DFT results

Compound, Case, Method, Remark, Theoretical band gap (counting any defect levels) [eV]
polar Pca2₁ phase of Hf₀.₅Zr₀.₅O₂ with 6.25 cat.% Sb and compensating vacancies on 1.56% of O sites, "fully relaxed, single Hf₁₅Zr₁₅Sb₂O₆₃ SQS", r2SCAN, not checked against measurements, 2.63
zinc blende Zn0.67Mg0.33O with Y on 4.17% of the cation sites and compensating vacancies on 2.08% of the cation sites, "stress-free, one quasi-random Zn29Mg16Y2O48 cell", r2SCAN, the same calculation in HSE06 missed its lab check, 1.84